PET-OMat-S (machine-learned potential) run on orthorhombic Pd2Ni [Immm, #71] finished: lowest optical phonon at the zone centre (negative if imaginary) = 126.3 cm⁻¹
PET-OMAD-S (machine-learned potential) run on triclinic MgBeSi2AsP3 [P1, #1] finished: volume = 19.1 Å³ per atom
BEEF-vdW run on rhombohedral La2PTe(11-20) [R3m, #160], 17.0 Å thick (remark: doubtful: it includes the strain energy of another functional's geometry) finished: surface energy = 0.93 J/m²
rVV10 run on monoclinic ordered PtSe1.5Te0.5 [P2/m, #10] finished: density of states within about 0.4 eV of the Fermi level = 0.329 states/eV per atom
rVV10 run on monoclinic ordered ZrS0.5SeTe0.5 [Cm, #8], two-dimensional (2D) nanosheet, layer number N = 1 finished: calculated band gap = 0.00 eV
MS-PBEl run on orthorhombic YbMgGe [Pnma, #62], neutral Mg_{Ge} defect, 24-atom supercell finished: density of states within about 0.4 eV of the Fermi level = 0.295 states/eV per atom
SevenNet-0 (machine-learned potential) run on NbPtSi [Pnma], Cu substituting for Pt, 1 in 8 finished: substitution energy = 1.11 eV
PBEsol+DMFT run on orthorhombic Fe3Ga [Cmcm, #63] finished: largest lasting moment of a d shell in the paramagnet = 1.538 μB, largest instantaneous moment of a d shell = 2.221 μB, mass enhancement of the quasiparticles = 4.017
DFT-r2SCAN run on rhombohedral ZnSnSbBi [R3m, #160] finished: density of states within about 0.2 eV of the Fermi level = 0.161 states/eV per atom, mean Fermi velocity = 5.518 10⁵ m/s
DFT-HSE06 run on rhombohedral ordered Ca2NBr0.5I0.5(11-20) [R-3m, #166], 3.7 Å thick finished: ionization potential = 3.73 eV
DFT-r2SCAN run on rhombohedral Ga4Al3As6Sb [R3m, #160], Ge_{Ga} defect (site 1 of 4), 1/12 substitution finished: lattice constant a = 4.068 Å, lattice constant c = 69.76 Å, mean distance from the doped site to its 4 nearest neighbours = 2.546 Å, change in volume per atom = 0.608 %
DFT-PBEsol run on hexagonal Hf2AlB6(10-10) [P6/mmm, #191], 4.6 Å thick finished: calculated band gap = 0.00 eV